When ordered Mg0.5Hg0.5Se in #156 is calculated with PBEsol, the bulk modulus B is 49 GPa.
We ran GFN1-xTB (tight binding) on ordered Ga0.5Al0.5P in #160 ((0001) biaxial strain, ε_∥ = -3.6%, ε_⊥ = 0) and found that its E_strained − E_unstrained is 33.41 meV per atom and its average of the two in-plane principal stresses (tension taken as positive) is -7.442 GPa.
We ran LDA on SnGeSe2 in Pmc21 and found that its volume per atom is 23.7 A^3/atom.
When Sn2Cu3Co3 in #25 (+1.2% strain applied along the [100] axis) is calculated with PBEsol, the net spin moment is 0.31 μ_B/atom.
When SnGe2Se3 in #8 is calculated with PBEsol, the ⟨d⟩ from the Se site to its 6 NNs is 2.868 angstrom.
We ran MACE-MPA-0 (machine-learned potential) on CaAl2HfO6 in P4/mmm (remark: without LO-TO splitting) and found that its top zone-centre optical mode is 821 cm^-1.
When Au10CdSn in C2 (+0.75% biaxial strain in the (001) plane) is calculated with SevenNet-l3i5 (machine-learned potential), the E_strained − E_unstrained is 0.384 meV per atom and the average of the two in-plane principal stresses (tension taken as positive) is 0.447 GPa.
When ZrTiSiGe in Pm is calculated with PBE, the electronic density of states near the Fermi level (within about 0.2 eV) is 0.279 states/eV per atom.
When ordered Ge0.25Si0.75 in #31 (biaxial ε_∥ = -1.5%, (010) plane) is calculated with PBEsol, the longest Ge bond length in the first coordination shell is 2.392 angstrom and the perpendicular strain ε_⊥ along the (010) normal is 0.818 %.
When Ni2Pd3MnFe2 in #38 is calculated with PBEsol (remark: not the ground state), the electronic density of states near the Fermi level (within about 0.2 eV) is 0.946 states/eV per atom, the near-E_F spin polarization is -64.84 % and the maximum local spin moment is 3.472 μB.
We ran PBE on Ti2CaSrO6 in #123 and found that its CBM effective mass is 0.57 m_e.
When a 2D sheet of BiSbSeTe2 (+3.2% in-plane uniaxial strain perpendicular to the shortest lattice vector) is calculated with r²SCAN (remark: doubtful), the ionisation energy is 5.50 eV.
When Ir2CoSi6 in #164 (-1% strain applied along the [1-100] axis) is calculated with PBE, the volume per atom is 14.7 A^3/atom.
In the lab, unstrained TiO2 (anatase, I41/amd) shows an electron mass of 1 m_e (single crystal). We ran PBEsol on rutile TiO2 in #136 (biaxial ε_∥ = -1%, (001) plane) (remark: doubtful) and found that its CBM effective mass is 0.83 m_e.
We ran PBE+D3(BJ) on GeSSe in #156 (remark: without LO-TO splitting) and found that its top zone-centre optical mode is 353 cm^-1.
We ran SevenNet-0 (machine-learned potential) on GaAlO3 in #161 and found that its ΔE_f is -2.45 eV per atom.
When Cr3PO7 in #160 is calculated with HSE06, the net spin moment is 0.82 μ_B/atom.
When NbTaLi2O6 in #5 (+2% strain applied along the [001] axis) is calculated with PET-MAD-S 1.6 (machine-learned potential), the E_strained − E_unstrained is 1.552 meV per atom and the longitudinal stress in uniaxial tension (+) or compression (−) is 2.053 GPa.
We ran PBE on a sheet of NbWS4 and found that its electronic density of states near the Fermi level (within about 0.2 eV) is 0.449 states/eV per atom.
When PbSn3Si in #160 is calculated with PET-MAD-S 1.6 (machine-learned potential), the volume per atom is 33.3 A^3/atom.
We ran PBE on AuNiNdSi3 in #187 and found that its volume per atom is 16.9 A^3/atom.
When WGeSi in Cm is calculated with PET-OMat-S (machine-learned potential), the bulk modulus B is 186 GPa.
When CdPdSi in #69 is calculated with PBE, the electronic density of states near the Fermi level (within about 0.2 eV) is 0.335 states/eV per atom.
We ran PBEsol on WTaN2 in #38 and found that its ρ is 15.73 g/cm³, its average nearest-neighbor distance is 2.193 angstrom, its a is 5.741 angstrom, its cell length b is 2.889 angstrom, its c is 15.00 angstrom and its ⟨d⟩ from the W site to its 6 NNs is 2.195 angstrom.